Computed values

r²SCAN+rVV10 run on Ca4Mg intermetallic (I4/m, tetragonal), (001) surface, thickness t = 10.0 Å finished: work function Φ = 2.8 eV
hybrid DFT (HSE06) run on CoGa2Al6 intermetallic (Immm, orthorhombic), (001) surface, thickness t = 12.5 Å finished: work function Φ = 4.5 eV